DFT results

rev-vdW-DF2//r2SCAN+rVV10 run on amorphous HfO2 film surface with an areal OH density of 6.7/nm², reaction HfCl4 → HfCl3* + Cl* at a full inhibitor layer of benzoic acid (bound by PhCOOH + OH* → C7H5O2* + H2O; 5.0 per nm²), 1.19 nm² cell (remark: not checked against measurements; one patch of a glass that a learned potential made) finished: reaction energy (from the separated reactants to the adsorbed products) = 2.39 eV